Simulation summary

crystal & space group & case & theory & remark & result \\
\hline
He–W pair (neutral atoms, isolated) & - & most stable electronic state found within the spin-unrestricted approach & scalar-relativistic r2SCAN & - & difference between the numbers of majority- and minority-spin electrons at 1.8 Å 6; difference between the numbers of majority- and minority-spin electrons at 2 Å 6; difference between the numbers of majority- and minority-spin electrons at 2.2 Å 6; difference between the numbers of majority- and minority-spin electrons at 2.4 Å 6; difference between the numbers of majority- and minority-spin electrons at 2.6 Å 6; difference between the numbers of majority- and minority-spin electrons at 2.8 Å 6 \\
CF$_{3}$C(O)CC(O)O/Cu(111) adsorption system & - & - & RPBE//rev-vdW-DF2 & the same calculation in rev-vdW-DF2 missed its lab check & ΔE$_{f}$ [H$_{2}$O(g)/CH$_{4}$(g)/HF(g)/H$_{2}$(g) reference] 10.79 eV \\
amorphous InGaZnO$_{4}$ with a low mass density of 5.53 g cm⁻³ & - & Zn atom (bonded to 4 O; 3.31 Å from the defect) at an O vacancy holding one H (charge +1; as H on metal; the missing O was bonded to 3 In and 1 Ga; nearest metals Ga at 1.9 Å, In at 2.2 Å, In at 2.4 Å, In at 2.6 Å and Zn at 3.3 Å) & HSE06 on r2SCAN geometries & such values missed their lab check; a learned potential made the glass; includes a lasting rearrangement of the glass & ⁶⁷Zn quadrupolar coupling constant C_Q -27.2 MHz \\
missing oxygen atom in amorphous In-Ga-Zn oxide with In, Ga and Zn in the atomic ratio 4:1:1 & - & realization no. 2 of the 174-atom cell & r²SCAN & a learned potential made the glass; not checked against measurements; the highest saddle's energy is only estimated; corrected for the glass's own relaxation & macroscopic migration barrier, highest saddle on the easiest long-range path minus deepest-site energy, q = +2 1.50 eV \\
polar o-phase (Pca21) HfO$_{2}$ (110) film with 8 layers of metal ions and vacuum on both sides & - & substitutions of 2 N for 3 O on both sides, 1 per 36 Å² cell on each, polar c-axis & r2SCAN+rVV10 & not checked against measurements & d_1,2 (cation layers numbered from the surface, mean of both surfaces) 1.334 Å; d_2,3 (cation layers numbered from the surface, mean of both surfaces) 2.097 Å; d_3,4 (cation layers numbered from the surface, mean of both surfaces) 1.577 Å; d_4,5 (cation layers numbered from the surface, mean of both surfaces) 2.046 Å \\
diamond cubic Si & Fd-3m & Ge on Si's site next to Zn on Si's site, charge +1, spin 3/2, about C3v symmetry, nucleus: Si with 3 Si at 2.35 to 2.36 Å and 1 Ge at 2.39 Å, 3.95 Å from the atom with the most spin, mean of 3 alike & r2SCAN on HSE06 geometries & the ground state is unsure; probably depends on the cell's size; sensitive to the k-mesh; the isotropic part lacks core polarization & Si-29 contact hyperfine constant -1.77 MHz; axial spin-dipolar term b of the ²⁹Si A-tensor (A∥ = a$_{iso}$ + 2b) -1.44 MHz \\
MnP-type NiSi & Pnma & Mo migration by the vacancy mechanism, path: the lowest for long-range travel along one line, on Ni's site, paired with a vacancy of Ni & PBEsol & not checked against measurements & activation barrier for hopping 2.47 eV \\
rutile GeO$_{2}$ & - & stress-free, space group P42/mnm, the ideal rutile cell's axes a ≤ b, single domain at 0 K and fixed strain & PBEsol & the same calculation in r2SCAN+rVV10 missed its lab check & a-axis static dielectric constant 15.8; static dielectric tensor component ε$_{bb}$ 15.8; static dielectric tensor component ε$_{cc}$ 11.1 \\
bare Co(0001) & - & reaction MoO2Cl2 → MoO2Cl* + Cl* at a full inhibitor layer of aniline (bound by aniline → C6H6N* + ½ H2; 2.0 per nm²), less one molecule per cell,, 1.47 nm² cell & r2SCAN+rVV10 & not checked against measurements; from a constrained structure, not a true saddle & transition-state energy referenced to the reactants at infinite separation -2.52 eV; transition-state energy relative to the adsorbed state 0.43 eV \\
reaction 2 TaI5(g) + 11 [Al(CH3)2Cl]2(g) → Ta2Al(s) + 10 Al(CH3)2I(g) + 11 Al(CH3)Cl2(g) + 13 CH3(g) & - & - & optB88-vdW//rev-vdW-DF2 & this method missed its lab check, putting depositions too far uphill & electronic energy of reaction 35.36 eV; Gibbs reaction energy at 200 °C, all gases at 1 bar each 16.81 eV; Gibbs reaction energy at 300 °C, all gases at 1 bar each 13.36 eV; Gibbs reaction energy at 400 °C, all gases at 1 bar each 9.96 eV \\
surface reaction Me-amd(ads) + N$_{2}$H$_{4}$(ads) → HMe-amd(ads) + NH$_{2}$NH(ads) on Ru(10$\bar{1}$1) & - & HMe-amd: N,N'-dimethylacetamidine, Me-amd: N,N'-dimethylacetamidinate & harmonic transition-state theory on rev-vdW-DF2 & this method missed its lab check on barriers & log10 k$_{fwd}$ (s⁻¹ per site, unit coverages) at 200 °C 6.2; log10 k$_{fwd}$ (s⁻¹ per site, unit coverages) at 300 °C 7.2; log10 k$_{fwd}$ (s⁻¹ per site, unit coverages) at 400 °C 8.0; common logarithm of the rate constant of the back reaction in s⁻¹ per site, at 300 °C and unit coverages 4.5 \\
gaseous TaCl3(OMe)⁻ & - & singlet, anion of: trichloro(methoxo)tantalum & ωB97M-V//ωB97X-D3(BJ) & spin-contaminated & electronic energy difference (triplet minus singlet) 0.24 eV \\
amorphous indium gallium zinc oxide with an atomic ratio of In:Ga:Zn = 10:1:1 & - & H atom (of a hydroxyl; nearest O at 1.033 and 1.49 Å; its O has Ga at 1.99 Å (which has 5 O), In at 2.23 Å (4 O), In at 2.33 Å (6 O)) at an O vacancy holding two H (charge +2; as one H on metal and a hydroxyl; the missing O was bonded to 3 In and 1 Zn; nearest metals In at 1.9 Å, In at 2.3 Å, Zn at 2.6 Å, In at 2.8 Å and In at 3.4 Å) & HSE06 on r2SCAN geometries & such values missed their lab check, which had only other elements; a learned potential made the glass & nuclear quadrupole coupling constant C_Q of ²H 0.126 MHz; quadrupolar asymmetry parameter η$_{Q}$ 0.04 \\
amorphous In-Zn-O with In:Zn = 1:3 & - & O vacancy (charge +1; the missing O was bonded to 2 In and 2 Zn; nearest metals Zn at 1.8 Å, In at 2.1 Å, Zn at 2.2 Å, In at 2.9 Å and Zn at 3.0 Å) & r²SCAN & not checked against measurements; a learned potential made the glass; it may ionize in a larger cell; this form is never the stable one in HSE06 & In, Ga and H hyperfine-induced ESR width (SD of the full spectrum about its centre) 117.0 mT; RMS field spread σ$_{B}$ of the whole In, Ga and H EPR hyperfine pattern about its center of gravity (largest single-nucleus contribution excluded) 8.9 mT; spin-density participation ratio normalised to a cell of about 150 atoms 0.084 \\
θ-aluminium oxide & #12 & silicon–hafnium complex (SiAl–HfAl), charge -1, Cs symmetry, atom: the defect's Si, with 4 O as neighbours & r²SCAN & - & largest eigenvalue of the on-site force-constant matrix (all other atoms held fixed) 28.1 eV/Å²; on-site force constant along the intermediate principal axis (all other atoms fixed) 25.1 eV/Å²; smallest eigenvalue of the on-site force-constant matrix with all other atoms held fixed 23.7 eV/Å² \\
Ti(HN(CH3)2)(N(CH3)2)2(NH2)Cp adsorbed on N/Ti-terminated TiN(100) & - & - & rev-vdW-DF2 & - & minimum adsorbate–surface N–Ti distance 2.15 Å; longest titanium-nitrogen bond length in the adsorbate 2.52 Å; longest carbon-nitrogen bond length in the adsorbate 1.48 Å; longest titanium-carbon bond length in the adsorbate 2.51 Å; longest intra-adsorbate C-C bond length 1.42 Å \\